Within r2SCAN+rVV10//rev-vdW-DF2, cyclo[CH(SiCl3)CHCHCHCH] adsorbed on Si-terminated C54-TiSi2(111) (remark: the same calculation in rev-vdW-DF2 missed its lab check on binding energies) is found to have a ΔG of adsorption at 200 °C and a pressure of 10 Pa, harmonic adsorbate model of 0.69 eV, a ΔG of adsorption at 300 °C and a pressure of 10 Pa, harmonic adsorbate model of 0.99 eV and a ΔG of adsorption at 400 °C and a pressure of 10 Pa, harmonic adsorbate model of 1.29 eV.
Within binary-encounter-Bethe (BEB) theory on Hartree-Fock orbitals with an ωB97M-V threshold, gaseous In(OEt) (name: ethoxoindium) (remark: not checked against measurements) is found to have a maximum of the total ionization cross section σ_ion(E) for electron collisions of 11.2 Å² and an electron energy at the peak of the ionisation cross section of 78 eV.
Within DFT (r2SCAN), AsGa (space group F-43m) (under equibiaxial tensile strain in the (110) plane, relaxed along the normal) is found to have a dilatation (V − V0)/V0 at ε_biaxial = 0.8% of 1.2 %, a dilatation (V − V0)/V0 at ε_biaxial = 2% of 3.1 %, a dilatation (V − V0)/V0 at ε_biaxial = 4% of 6.4 %, a dilatation (V − V0)/V0 at ε_biaxial = 6% of 9.9 %, a dilatation (V − V0)/V0 at ε_biaxial = 8% of 13.5 % and a dilatation (V − V0)/V0 at ε_biaxial = 10% of 17.2 %.
Within ωB97X-D3(BJ), gaseous Hf(OSiH2OSiH2OH)(CH3O)(MeCp)2 is found to have an electric dipole magnitude of 5.14 D.
Within hybrid DFT (HSE06), Na on Te's site in α-TeO2 (space group P41212) (with the pure elements as reservoirs) (remark: not checked against measurements) is found to have a formation energy with the Fermi level at midgap of -0.67 eV, a most stable charge state with the Fermi level at midgap of -3 e, an E_form at the VBM (q = +1) of 0.35 eV, an E_form at the VBM (q = -1) of 2.77 eV and an E_form at the VBM (q = -3) of 5.63 eV.
Within HSE06-D3(BJ)//r2SCAN+rVV10, the reaction O-H* + SiH(NMe2)3 → O-SiH(NMe2)2* + HNMe2 (first ligand exchange) on amorphous SiO2 with 4.1 OH per nm² (1.45 nm² cell) (remark: not checked against measurements; one patch of a glass that a learned potential made) is found to have an adsorption energy before reaction (negative if bound) of -1.34 eV, a ΔE_rxn from the separated reactants to the separated products of -1.05 eV, an E_rxn at the most stable site found (separated products vs. separated reactants) of -1.47 eV, a reaction energy from separated reactants to adsorbed products, before desorption of -1.28 eV and a desorption energy E_des (gaseous product) of 0.24 eV.
The reaction WF4* → WF3* + F* (further dissociation; following WF6 → WF5* + F* and then WF5* → WF4* + F*; the grafted W is bonded to three Ru of the surface) on Ru(0001) clean surface (1.01 nm² slab cell) was studied in r2SCAN+rVV10 (remark: not checked against measurements), where its reaction energy (negative = exothermic) equals 0.89 eV and its ΔEr to the product at the lowest-energy site found equals 0.67 eV.
interstitial H in amorphous In-Ga-Zn oxide (In:Ga:Zn = 10:1:1) (22 sampled sites that can trap electrons, Fermi level at the conduction band minimum) was studied in HSE06 (relaxed in HSE06) (remark: a learned potential made the glass), where its fraction of sites with stable charge state +1 equals 100 %.
the gas-phase reaction HfF4(OH2) → HfF4 + H2O was studied in r2SCAN-D4//PBE0-D3(BJ) (remark: not checked against measurements), where its bond strength as the dissociation enthalpy at T = 298 K equals 72.6 kJ/mol.
Within DFT (r2SCAN), an O atom (bonded to 2 In, 1 Ga and 1 Zn; 2.03 Å from the defect) at an O vacancy holding two H (charge +2; as one H on metal and a hydroxyl; the missing O was bonded to 2 Ga and 1 Zn; nearest metals Ga at 2.0 Å, Zn at 2.1 Å, Ga at 2.5 Å, Ga at 3.1 Å and In at 3.4 Å) in amorphous InGaZnO4 (remark: such values missed their lab check; a learned potential made the glass; the sign means little, as η is near 1) is found to have a NQCC C_Q for ¹⁷O of -2.13 MHz and an electric field gradient asymmetry parameter of 0.99.
Within scalar-relativistic r2SCAN, a two-atom system of uncharged Si and W in free space (spin treatment: unrestricted, state: lowest found) is found to have a net number of unpaired electrons at 1.3 Å of 4, a net number of unpaired electrons at 1.4 Å of 4, a net number of unpaired electrons at 1.5 Å of 4, a net number of unpaired electrons at 1.6 Å of 4, a net number of unpaired electrons at 1.8 Å of 4 and a net number of unpaired electrons at 2 Å of 2.
Within r2SCAN+rVV10 on rescaled r2SCAN geometries, diffusion of interstitial oxygen in IrSi (space group Pnma) (remark: not checked against measurements; one hop wasn't confirmed by a DFT saddle, so a barrier may be higher) is found to have an activation barrier for 3D migration neglecting zero-point vibrational energy of 1.13 eV and an energy barrier to diffusion in 3D with zero-point vibrational energy from r2SCAN of 1.10 eV.
The reaction GaCl3(g) + H* → GaCl2* + HCl(g) (exchange with a surface group; the two bonds swap partners) at a surface Ge atom next to Si on H-passivated Si(001)-(2×1) (2.36 nm² slab cell) was studied in r2SCAN+rVV10, where its formed Ga-Ge bond length in the final state (FS) equals 2.39 Å.
Within scalar-relativistic CCSD(T), an isolated pair of neutral Na and Cs atoms (lowest electronic state found, spin-unrestricted) (remark: unlike r2SCAN's) is found to have a net number of unpaired electrons at 0.6 Å of 0.00.
breakdown of CNH already adsorbed on tungsten (110) into NH* and adsorbed C was studied in rev-vdW-DF2 (remark: this method missed its lab check), where its reaction barrier measured from the adsorbed reactant equals 0.92 eV.
Within r2SCAN+rVV10, the etch step (*Si)2(*SiH)GeF + HF(g) + H2O(g) → (*Si)2GeF2 + *SiH2 + H2O(g) (HF breaking the Ge-Si dimer bond, with H2O as the proton's relay; Ge in place of the reacting Si atom) on Si(100)-(2×1), with one H on each dimer atom (1.18 nm² cell) is found to have a d_Ge-F (new bond, product) of 1.74 Å and a d_Si-H (new bond, product) of 1.48 Å.
A Ga atom (neighbours O at 1.89, 1.90, 2.02 and 2.02 Å; H at 1.68 Å; nearest metal Zn at 2.72 Å; 1.68 Å from the defect) at interstitial H (charge -1; as H on metal; nearest metals Ga at 1.7 Å, Zn at 2.0 Å, Zn at 2.4 Å, Zn at 2.8 Å and Zn at 3.2 Å) in non-crystalline In–Ga–Zn oxide with [In]:[Ga]:[Zn] = 2:1:3 was studied in LAK on r2SCAN geometries (remark: such values missed their lab check; a learned potential made the glass; usually not the lowest form at this charge), where its C_Q (e²qQ/h) of ⁷¹Ga equals 26.4 MHz and its electric field gradient asymmetry parameter equals 0.37.
Within ωB97X-D3(BJ), gaseous MgCl(OEt) (name: chloro(ethoxo)magnesium) is found to have a ZPVE of 1.949 eV.
The reaction CH3Cl(g) → CH3* + Cl* (dissociative adsorption) at two neighbouring top atoms (bare C and bare C) on otherwise H-covered 4H-SiC(000-1) (0.98 nm² slab cell) was studied in transition-state theory on RPBE//r2SCAN+rVV10 (remark: r2SCAN+rVV10 missed its lab check on barriers; a higher saddle may lie on the way; a spin crossing wasn't calculated), where its log10(rate/s⁻¹) per free site from the gas at 1 Torr, 1100 °C equals -1.6, its log10(rate/s⁻¹) per free site from the gas at 1 Torr, 1350 °C equals -0.8 and its log10(rate/s⁻¹) per free site from the gas at 1 Torr, 1600 °C equals -0.1.
Within HSE06 on r2SCAN geometries, an O atom (bonded to 2 In, 1 Ga and 1 Zn; 3.35 Å from the defect) at interstitial H (charge -1; as H on metal; nearest metals Zn at 1.6 Å, In at 2.1 Å, Ga at 2.4 Å, Ga at 3.1 Å and Ga at 3.2 Å) in non-crystalline In–Ga–Zn oxide with [In]:[Ga]:[Zn] = 1:3:2 (remark: such values missed their lab check; a learned potential made the glass; usually not the lowest form at this charge; includes a lasting rearrangement of the glass; the sign means little, as η is near 1) is found to have a NQCC C_Q for ¹⁷O of 4.04 MHz.
Within r2SCAN+rVV10, P42/nmc tetragonal HfO2 containing 6.25% indium and 6.25% niobium on the metal sites (relaxed lattice parameters and positions (zero stress), one Hf28In2Nb2O64 SQS, no configurational averaging) (remark: not checked against measurements; the tetragonal cell is distorted, and is tetragonal only on average) is found to have a pseudocubic short-axis length of 5.058 Å, an intermediate pseudo-cubic cell parameter of 5.065 Å and a pseudocubic long-axis length of 5.199 Å.
Within r2SCAN + T-matrix and Boltzmann transport, P on O's site in MgO (space group Fm-3m) (charge -1, no free-carrier scattering, 1e20 defects/cm³) (remark: this method missed its lab check on dopants that give free carriers; the defect's scattering is probably a little low) is found to have a kL (T = 200 K) of 56.9 W/mK, a kL (T = 400 K) of 29.6 W/mK and a kL (T = 600 K) of 20.0 W/mK.
Within transition-state theory on ωB97M-V//r2SCAN+rVV10, the reaction O-H* + HfCp(NMe2)3 → O-Hf(C5H5)(NMe2)2* + HNMe2 (HfCp(NMe2)3 = (cyclopentadienyl)tris(dimethylamido)hafnium) at a full inhibitor layer of butyl(dimethylamino)dimethylsilane (bound by SiMe2(nBu)(NMe2) + H* → SiC6H15* + C2H7N; 2.5 per nm²) on amorphous HfO2 with 6.7 OH per nm² (1.19 nm² cell, gas at 10 Pa) (remark: not checked against measurements; from a constrained structure, not a true saddle; one patch of a glass that a learned potential made; with estimated vibrations) is found to have a log10 of the forward rate constant from the adsorbed state (s⁻¹) at 250 °C of -52.3.
A Ga atom (bonded to 4 O; 2.61 Å from the defect) at interstitial H (charge +1; as a hydroxyl; nearest metals In at 2.6 Å, Ga at 2.6 Å, In at 2.7 Å, Ga at 2.8 Å and In at 2.8 Å) in non-crystalline In–Ga–Zn oxide with [In]:[Ga]:[Zn] = 2:1:1 was studied in DFT (r2SCAN) (remark: not checked against measurements; a learned potential made the glass; without the cell's charged background, about 0.2 eV higher per unit of positive charge; with the core hole its sign may differ), where its Ga 1s XPS binding energy shift (initial-state approximation) referenced to the mean of all Ga sites in the defect-free film equals 0.46 eV and its initial-state Ga 1s core-level binding energy shift relative to the same atom in the defect-free structure equals 0.13 eV.